Calculated properties

| compound | case | method | remark | surface stress along the cell's 6.73 Å edge (positive if tensile) [N/m] | surface stress perpendicular to the cell's 6.73 Å edge (positive if tensile) [N/m] | magnitude of the shear surface stress along the cell's 6.73 Å edge [N/m] |
|---|---|---|---|---|---|---|
| a free-standing (-111) film of 5 cation layers cut from monoclinic (P21/c) Hf0.5Zr0.5O2 | Hf and Zr in alternate planes, with 4 HF taken up on each face per 44 Å² cell | r²SCAN+rVV10 | not checked against measurements | -0.30 | -1.08 | 0.48 |